K5CdP2 (P-3m1) / r2SCAN / volume 40.7 Å³ per atom
SrS4O13 (C2/c) / r²SCAN+rVV10 (remark: without LO-TO splitting) / highest-frequency Γ mode without LO–TO splitting 1418 cm^-1
AgS2 (Pa-3) / r2SCAN / volume 19.8 Å³ per atom
Ca2Cu6As5 (I4/mmm) / r2SCAN / heat of formation -0.43 eV atom⁻¹
LaNiO3 (R-3c) / r²SCAN, harmonic / softest optical mode frequency at the Γ point (r2SCAN, negative for an unstable mode) 71 cm^-1 / largest vibrational wavenumber at the Brillouin-zone centre (r2SCAN, LO shift omitted) 564 cm^-1 / r2SCAN frequency of the softest cell-doubling mode (imaginary shown as negative) 74 cm^-1 / max. imag. phonon freq. (r2SCAN, listed as negative, 0 if none) 0 cm^-1 / phonon cutoff frequency from r2SCAN 577 cm^-1 / average phonon frequency ⟨ω⟩ calculated with r2SCAN 299 cm^-1
Rb2Ba2O3 (I213) / r2SCAN / D_calc 4.91 g/cm3 / E_coh per atom 3.97 eV atom⁻¹
GaGeP (Pmn21) / evGW0 / calculated Eg 1.59 eV
Li6Tl2P (P-3m1) / r2SCAN / maximum zone-center phonon frequency without the nonanalytic correction 419 cm^-1 / min. optical phonon freq. 68 cm^-1 / r.m.s. frequency √⟨ω²⟩ of the vibrational modes 246 cm^-1